DFT results

crystal, symmetry, method, remark, energy relative to the composition-weighted average of Cu2CdGeTe4 and Cu2ZnGeTe4 in their C2 forms [meV atom⁻¹]
ordered Cu2Zn0.5Cd0.5GeTe4, "C2, #5", DFT-HSE06, doubtful: it includes the strain energy of another functional's geometry, 2.442